ordered Hf0.5Zr0.5O2 in Pc, gallium–vacancy defect pair (Ga_Hf–V_O), O site, CN = 2 Hf + 1 Zr, ⟨d⟩ = 2.11 Å, M = 1 μB (q = 0) and 0 μB (q = -1) by DFT-r2SCAN (remark: one charge is never the lowest (negative U)) -> mass-weighted displacement ΔQ between the charge states (0/-1) 6.84 amu^½ Å, largest displacement of an atom between the charge states (0/-1) 0.77 Å